Calculated properties

1. monoclinic hafnium dioxide, Au at an interstitial site, net spin moment: 0 μB for charge +3, 1 μB for charge +2: HSE06 (remark: one charge is never the lowest (negative U); the host also self-traps holes; such energies were too low in their lab check) vertical emission energy if radiative (hole capture at charge +2) 0.87 eV, vertical photoionization energy (hole release from charge +3) 3.59 eV
2. pristine monoclinic ZrO₂(-111), surface Zr atom (bonded to 6 O, and to O of the adsorbate; 0.8 Å below the adsorbate-free surface's top heavy atom; one of 2 alike) beside intact adsorbed acetic acid, adsorbate coverage of 0.75 per nm²: r2SCAN ΔSCF on r2SCAN+rVV10 geometries (remark: its lab check passed, but had no case like this; its calibration, in a metal, may not carry over; at best metastable, as a reacted form is lower; less sure for a transition metal in a compound) core-level Zr 3d5/2 binding energy (from the vacuum level of the adsorbate-free surface, calibrated to one measured line) 186.64 eV
3. amorphous Al2O3 with 7.2 OH per nm², reaction imidazole → N2C3H3* + H* (by N-H scission), 1.11 nm² cell, gas at 10 Pa: transition-state theory on r2SCAN+rVV10 (remark: this method missed its lab check on sticking probabilities; one patch of a glass that a learned potential made; the product can fall back, so it assumes a further step that takes 1 s; the product is barely a minimum; the slab has a lower form; with estimated vibrations) log10 of the net rate per site in s⁻¹, ignoring competing reactions (150 °C) -21.0, log10 of the net rate per site in s⁻¹, ignoring competing reactions (250 °C) -17.3, log10 of the net rate per site in s⁻¹, ignoring competing reactions (350 °C) -16.1, log10 of the net rate per site in s⁻¹, ignoring competing reactions (450 °C) -15.8
4. GaN (gallium(III) nitride), N interstitial, charge 0, spin 1/2, about Cs symmetry, nucleus: Ga with 4 N at 1.92 to 1.95 Å, 4.56 Å from the atom with the most spin, mean of 2 alike: DD-PBE0 on HSE06 geometries quadrupole coupling eQVzz/h of ⁶⁹Ga 5.17 MHz, net spin on the atom (in its Voronoi cell) 0.002 electrons
5. 3C-silicon carbide, Si vacancy, 3C polytype, charge -1, spin 3/2, about Td symmetry, nucleus: Si with 4 C at 1.88 to 1.89 Å, 4.65 Å from the atom with the most spin, mean of 12 alike: DD-PBE0 on HSE06 geometries (remark: the isotropic part lacks core polarization) isotropic ²⁹Si hyperfine coupling a -1.21 MHz, axial ²⁹Si hyperfine coupling b (A∥ = a + 2b) -0.31 MHz
6. amorphous In-Ga-Zn-O (In:Ga:Zn = 2:3:1), O atom (bonded to 2 In and 1 Ga; 3.56 Å from the defect) at an O vacancy holding one H (charge +1; as H on metal; the missing O was bonded to 2 In, 1 Ga and 1 Zn; nearest metals Ga at 1.8 Å, In at 2.1 Å, Zn at 2.5 Å, In at 2.5 Å and In at 3.6 Å): r²SCAN (remark: such values missed their lab check; a learned potential made the glass) quadrupole coupling C_Q of ¹⁷O 5.84 MHz, field-gradient asymmetry η 0.31
7. the aqueous cleavage of the Si-O bond of Si(C3H7)(OH)2-OSiH3 (a cluster model of a low-k film or a silane's monolayer) by F⁻, 3 further explicit waters, etchant at 1 mol/L, associative path: r2SCAN-D4/SMD//B3LYP-D4 (remark: this method missed its lab check; the change with temperature is unreliable) log10 of the Eyring rate per bond in s⁻¹ (80 °C, 1 mol/L of etchant) 2.2
8. clean Co(0001) surface, reaction [C5H14NSi]* + Ru(EtCp)2 → EtCp* + [C5H14NSi]Ru(EtCp)* (Ru(EtCp)2 = bis(ethylcyclopentadienyl)ruthenium) at a full inhibitor layer of (dimethylamino)trimethylsilane (bound by SiMe3(NMe2) → SiC5H14N* + ½ H2; 2.0 per nm²), less one molecule per cell,, at a gas pressure of 10 Pa, in a 1.47 nm² simulation cell: transition-state theory on r2SCAN+rVV10 (remark: not checked against measurements; from a constrained structure, not a true saddle; with estimated vibrations) log10 of the prefactor of the reaction from the adsorbed state in s⁻¹ (250 °C) 13.1, log10 of the rate constant of the reaction from the adsorbed state in s⁻¹ (250 °C) -25.3
9. neutral Si atom interacting with a neutral Br atom in vacuum, lowest-energy electronic state found: scalar-relativistic r2SCAN energy of the next electron configuration found above the lowest (0.3 Å apart) 0.51 eV, energy of the next electron configuration found above the lowest (0.35 Å apart) 0.76 eV, energy of the next electron configuration found above the lowest (0.4 Å apart) 0.52 eV, energy of the next electron configuration found above the lowest (0.45 Å apart) 0.06 eV, energy of the next electron configuration found above the lowest (0.5 Å apart) 0.23 eV, energy of the next electron configuration found above the lowest (0.6 Å apart) 0.08 eV
10. Si_2O≡Si dangling bond near the Si(001)/Al₂O₃ interface, 0.6 Å into the Si from interface 2, the lower (001) face of Si against Al2O3, total charge +1, reaction: Si-H → bare Si + H in a nearby bond: r2SCAN + transition-state theory with a kT/h prefactor (remark: one path at one site in one model; the same calculation in HSE06 missed its lab check) log10 of the zero-point-corrected reverse rate per second (at 125 °C) 6.5, log10 of the zero-point-corrected reverse rate per second (at 400 °C) 9.4
11. 7.9 Cl atoms/nm² at the interface between CsCl-type RuAl(110) and CsCl-type RuAl(110), bottom-to-top order, close-packed directions parallel: PBEsol + Landauer transport (remark: the same calculation in r2SCAN missed its lab check on sharp joins of pure metals; an idealized interface) specific resistance 3.13 fΩ m², mean electron reflection probability 81.0 %, Landauer conductance per area 0.2589 ×10¹⁵ S/m²
12. calcium-doped HfO₂, monoclinic P21/c polymorph, 6.25% cation-site substitution, 3.12% of O sites vacant as compensation, in-plane cell vectors of the polar phase's (001) plane scaled by +2% biaxial strain, own orientation of lowest energy, one special quasi-random Hf₃₀Ca₂O₆₂ cell: r2SCAN+rVV10 mean Born effective charge of Ca 2.52 e, mean Born effective charge of Hf 5.07 e, mean Born effective charge of O -2.53 e
13. oxygen vacancy in amorphous indium–zinc oxide (In:Zn atomic ratio 1:3), 153-atom model no. 6: HSE06 (relaxed in HSE06) (remark: a learned potential made the glass; not checked against measurements; corrected for the glass's own relaxation) long-range migration barrier from the deepest site (charge +2) 1.52 eV
14. clean W(110) surface, surface W atom (bonded to 10 W, and to 2 C of the adsorbate; 0.2 Å above the adsorbate-free surface's top heavy atom) beside the adsorbed product of the step Ru(dmbd)(CO)3 → Ru(dmbd)(CO)2* + CO* (dmbd = 2,3-dimethylbutadiene), adsorbate coverage of 0.88 per nm²: PBEsol ΔSCF on r2SCAN+rVV10 geometries (remark: its lab check passed, but had no case like this; the product may have lower forms) core-level W 4f7/2 binding energy (from the Fermi level, calibrated to one measured line) 31.43 eV, core-level W 4f7/2 binding-energy shift (relative to the substrate's own line) 0.04 eV
15. gaseous RuI3, name: ruthenium triiodide: binary-encounter-Bethe (BEB) theory on Hartree-Fock orbitals with an ωB97M-V threshold (remark: not checked against measurements; Hartree-Fock's electronic state may differ from DFT's) total electron-impact ionization cross section at 70 eV 18.9 Å², total electron-impact ionization cross section at 100 eV 17.5 Å², total electron-impact ionization cross section at 200 eV 13.1 Å², total electron-impact ionization cross section at 500 eV 7.37 Å², total electron-impact ionization cross section at 1000 eV 4.40 Å²
16. β-silicon nitride, Cr at an interstitial site, at the global minimum of its migration energy profile: PBEsol (remark: the supercell may bias an open shell's anisotropy; not checked against measurements) lowest principal value of the elastic dipole (positive if it expands the crystal) (charge +2, Fermi level at the valence band top) -1.2 eV, middle principal value of the elastic dipole (positive if it expands the crystal) (charge +2, Fermi level at the valence band top) 1.3 eV, highest principal value of the elastic dipole (positive if it expands the crystal) (charge +2, Fermi level at the valence band top) 8.4 eV
17. gaseous TiCpF, name: (cyclopentadienyl)fluorotitanium: binary-encounter-Bethe (BEB) theory on Hartree-Fock orbitals with an ωB97M-V threshold (remark: not checked against measurements; Hartree-Fock's electronic state may differ from DFT's) total electron-impact ionization cross section at 50 eV 13.6 Å², total electron-impact ionization cross section at 70 eV 14.6 Å², total electron-impact ionization cross section at 100 eV 14.5 Å², total electron-impact ionization cross section at 200 eV 12.0 Å², total electron-impact ionization cross section at 500 eV 7.24 Å², total electron-impact ionization cross section at 1000 eV 4.45 Å²
18. a-InGaZnO₄ (cooling rate 270 K/ps), O atom (bonded to 2 Ga and 1 Zn; 2.88 Å from the defect) at interstitial H (charge -1; as a hydroxyl; nearest metals Ga at 2.6 Å, Zn at 2.6 Å, Ga at 2.7 Å, Zn at 2.7 Å and In at 3.0 Å): HSE06 on r2SCAN geometries (remark: such values missed their lab check; a learned potential made the glass; it may ionize in a larger cell; metals trap two of the electrons, and in HSE06 such forms are almost never as stable as charge +1; includes a lasting rearrangement of the glass) quadrupole coupling C_Q of ¹⁷O 5.93 MHz
19. bare Mo(110), reaction MoO2Cl2 → MoO2Cl2* (between the inhibitors) at a full inhibitor layer of butanoic acid (bound by nPrCOOH → C4H7O* + O* + ½ H2; 3.9 per nm²), 1.54 nm² cell: r2SCAN+rVV10 (remark: not checked against measurements; the inhibitors move aside, over an unknown barrier) reaction energy (from the separated reactants to the adsorbed products) -2.51 eV
20. a-WO₃ with 4.1 OH/nm² (W native oxide model), MoO2Cl2 adsorbed on a full inhibitor layer of ethanol (bound by EtOH + OH* → C2H5O* + H2O; 3.4 per nm²), less one molecule per cell,, in-plane cell area 1.46 nm²: transition-state theory on r2SCAN+rVV10 (remark: not checked against measurements; one patch of a glass that a learned potential made; with estimated vibrations) Arrhenius activation energy of molecular desorption (400 °C) 0.72 eV, log10 of the prefactor of molecular desorption in s⁻¹ (400 °C) 17.9, log10 of the rate constant of molecular desorption in s⁻¹ (250 °C) 10.9, log10 of the rate constant of molecular desorption in s⁻¹ (400 °C) 12.4
21. gaseous BH(PH3), name: hydrido(phosphine)boron: binary-encounter-Bethe (BEB) theory on Hartree-Fock orbitals with an ωB97M-V threshold (remark: not checked against measurements) total electron-impact ionization cross section at 50 eV 7.42 Å², total electron-impact ionization cross section at 70 eV 7.44 Å², total electron-impact ionization cross section at 100 eV 6.89 Å², total electron-impact ionization cross section at 200 eV 5.10 Å², total electron-impact ionization cross section at 500 eV 2.83 Å², total electron-impact ionization cross section at 1000 eV 1.68 Å²
22. reaction Rh(EtCp)(cod)(g) + 9/4 CH3OH(g) → Rh(s) + 15/2 C2H4(g) + 9/4 CO(g), cod: 1,5-cyclooctadiene: RPBE//rev-vdW-DF2 (remark: this method missed its lab check, putting depositions too far uphill) electronic reaction energy 4.06 eV, reaction free energy with each gas at 1 bar (200 °C) -1.92 eV, reaction free energy with each gas at 1 bar (300 °C) -3.03 eV, reaction free energy with each gas at 1 bar (400 °C) -4.13 eV
23. alpha-quartz silicon dioxide (P3₂21, no. 154), substitutional Ag on the Si site, charge -2, spin 1/2, about C2 symmetry, nucleus: Si with 4 O at 1.56 to 1.65 Å, 3.16 Å from the atom with the most spin, mean of 2 alike: PBEsol on HSE06 geometries net spin on the atom (in its Voronoi cell) 0.005 electrons
24. an interstitial H2 molecule in amorphous In-Ga-Zn oxide (In:Ga:Zn = 2:2:1), mean over sites beside voids: r2SCAN + transition-state theory (remark: a learned potential made the glass; not checked against measurements) log10 of the lowest-barrier hop's rate per second (charge 0, H2 moves to another place, at 100 °C) 2.6, log10 of the lowest-barrier hop's rate per second (charge 0, H2 moves to another place, at 250 °C) 5.5, log10 of the lowest-barrier hop's rate per second (charge 0, H2 moves to another place, at 400 °C) 7.0